Simulation summary

compound  system  method  remark  ¹⁷O quadrupole coupling constant (C_Q) [MHz]
underdense amorphous InGaZnO4 of density 4.75 g/cm³  O atom (bonded to 2 In and 1 Zn; 2.92 Å from the defect) at an O vacancy (charge 0; the missing O was bonded to 2 In, 1 Ga and 1 Zn; nearest metals Zn at 1.8 Å, Ga at 1.9 Å, In at 2.6 Å, In at 2.6 Å and Ga at 3.3 Å)  LAK on r2SCAN geometries  such values missed their lab check; a learned potential made the glass; the sign means little, as η is near 1  4.80